CuLa<sub>2</sub>Si (space group R3m, No. 160), neutral native Si interstitial (Si<sub>i</sub>), 32 atoms/cell by r²SCAN -> maximum host-atom displacement 0.698 angstrom
W2SSe3 (space group Imm2), neutral Li interstitial, 24-atom cell by r²SCAN+rVV10 (remark: doubtful: the cells may differ in a second way, such as a distortion that only some of them made, so their differences needn't come from the stated change) -> maximum host-atom displacement 1.068 angstrom
AlIn<sub>3</sub>As<sub>4</sub> (space group R3m, No. 160), neutral native As interstitial (As<sub>i</sub>), 48 atoms/cell by r²SCAN -> maximum host-atom displacement 1.251 angstrom
Pd<sub>12</sub>La<sub>3</sub>Ca (space group P4/mmm, No. 123), neutral B interstitial (B<sub>i</sub>), 32 atoms/cell by r²SCAN -> maximum host-atom displacement 0.093 angstrom
HfCu<sub>3</sub>Cs<sub>2</sub>F<sub>12</sub> (space group R-3m, No. 166), neutral native Cu interstitial (Cu<sub>i</sub>), 36 atoms/cell by r²SCAN (remark: not the ground state) -> maximum host-atom displacement 1.556 angstrom
WMo2Se2Te4 (space group P-6m2), neutral H interstitial, 36-atom cell by r²SCAN+rVV10 -> maximum host-atom displacement 0.096 angstrom
ScLa<sub>2</sub>Te<sub>2</sub>S<sub>2</sub> (space group I4/mmm, No. 139), neutral Te on the S site (Te<sub>S</sub>), 35 atoms/cell by r²SCAN -> maximum host-atom displacement 0.206 angstrom
Mo<sub>3</sub>K<sub>2</sub>As<sub>3</sub> (space group P-6m2, No. 187), neutral H interstitial (H<sub>i</sub>), 32 atoms/cell by r²SCAN -> maximum host-atom displacement 0.039 angstrom
Sn<sub>2</sub>Ca<sub>6</sub>O (space group P-3m1, No. 164), neutral He interstitial (He<sub>i</sub>), 27 atoms/cell by r²SCAN -> maximum host-atom displacement 0.232 angstrom
Rb2AuCl (space group R-3m), neutral Li interstitial, 28-atom cell by r²SCAN -> maximum host-atom displacement 0.473 angstrom
Sn<sub>3</sub>Pb<sub>4</sub>Te<sub>7</sub> (space group P-1, No. 2), neutral O interstitial (O<sub>i</sub>), 28 atoms/cell by PBEsol -> maximum host-atom displacement 0.588 angstrom
Cu<sub>3</sub>P<sub>2</sub>O<sub>8</sub> (space group R3, No. 146), neutral H interstitial (H<sub>i</sub>), 26 atoms/cell by r²SCAN (remark: not the ground state) -> maximum host-atom displacement 0.259 angstrom
CuMn<sub>2</sub>As<sub>2</sub>O<sub>8</sub> (space group P-1, No. 2), neutral H interstitial (H<sub>i</sub>), 26 atoms/cell by r²SCAN -> maximum host-atom displacement 0.290 angstrom
Mo2NiAl9 (space group P1), neutral N interstitial, 36-atom cell by r²SCAN -> maximum host-atom displacement 0.323 angstrom
ZnPdMgBa (space group R3m, No. 160), neutral native Pd interstitial (Pd<sub>i</sub>), 32 atoms/cell by r²SCAN -> maximum host-atom displacement 1.036 angstrom
Ga<sub>3</sub>PdSr<sub>3</sub> (space group P-1, No. 2), neutral Ga vacancy (V<sub>Ga</sub>) (next to 2 Ga), 28 atoms/cell by r²SCAN -> maximum host-atom displacement 0.270 angstrom
GaPdLa (space group P-6m2, No. 187), neutral native Pd interstitial (Pd<sub>i</sub>), 36 atoms/cell by r²SCAN -> maximum host-atom displacement 1.266 angstrom
Pd<sub>4</sub>LaP<sub>2</sub> (space group P4<sub>2</sub>/mnm, No. 136), neutral native Pd interstitial (Pd<sub>i</sub>), 28 atoms/cell by r²SCAN -> maximum host-atom displacement 0.912 angstrom
SnSi<sub>9</sub> (space group I-4, No. 82), neutral native Sn interstitial (Sn<sub>i</sub>), 30 atoms/cell by r²SCAN -> maximum host-atom displacement 2.132 angstrom
Sn<sub>4</sub>Ti<sub>6</sub>Hf (space group R-3m, No. 166), neutral Hf vacancy (V<sub>Hf</sub>), 44 atoms/cell by r²SCAN -> maximum host-atom displacement 0.409 angstrom
FrKCl2 (space group R-3m), neutral K interstitial, 28-atom cell by r²SCAN -> maximum host-atom displacement 0.562 angstrom
MoK<sub>2</sub>O<sub>3</sub>S (space group C2/m, No. 12), neutral native Mo interstitial (Mo<sub>i</sub>), 28 atoms/cell by HSE06 -> maximum host-atom displacement 0.974 angstrom
TiHfGe (space group I4/mmm, No. 139), neutral B interstitial (B<sub>i</sub>), 30 atoms/cell by r²SCAN -> maximum host-atom displacement 0.187 angstrom
NbTaO<sub>5</sub> (space group Pm, No. 6), neutral Li interstitial (Li<sub>i</sub>), 28 atoms/cell by PBEsol -> maximum host-atom displacement 0.144 angstrom
Pb7Bi4Se13 (space group P-1), neutral Cu interstitial, 48-atom cell by r²SCAN -> maximum host-atom displacement 0.266 angstrom
RbGeVCl<sub>6</sub> (space group P312, No. 149), neutral native Ge interstitial (Ge<sub>i</sub>), 27 atoms/cell by r²SCAN -> maximum host-atom displacement 3.129 angstrom
Nb<sub>3</sub>SiN (space group Cmcm, No. 63), neutral B interstitial (B<sub>i</sub>), 30 atoms/cell by r²SCAN -> maximum host-atom displacement 2.300 angstrom
Cr<sub>4</sub>CoCuS<sub>8</sub> (space group F-43m, No. 216), neutral native Cu interstitial (Cu<sub>i</sub>), 28 atoms/cell by r²SCAN -> maximum host-atom displacement 0.197 angstrom
Ni<sub>2</sub>CoRb<sub>2</sub>S<sub>4</sub> (space group Fmmm, No. 69), neutral native S interstitial (S<sub>i</sub>), 36 atoms/cell by r²SCAN -> maximum host-atom displacement 0.405 angstrom
Sn<sub>3</sub>Si<sub>5</sub> (space group Pmm2, No. 25), neutral F interstitial (F<sub>i</sub>), 32 atoms/cell by r²SCAN -> maximum host-atom displacement 0.037 angstrom
KCsSiH<sub>6</sub> (space group F-43m, No. 216), neutral native H interstitial (H<sub>i</sub>), 72 atoms/cell by r²SCAN -> maximum host-atom displacement 1.845 angstrom
LaK<sub>2</sub>O<sub>6</sub>I (space group Fm-3m, No. 225), neutral native I interstitial (I<sub>i</sub>), 40 atoms/cell by r²SCAN -> maximum host-atom displacement 0.727 angstrom